| Compound | Symmetry | System | Theory | Average DOS within approximately ±0.2 eV of the Fermi level [states/eV per atom] |
|---|---|---|---|---|
| LuPt2Si2 (lutetium platinum silicide) | I4/mmm, no. 139 | at the lattice parameters of LuCr2Si2 | HSEsol | 0.326 |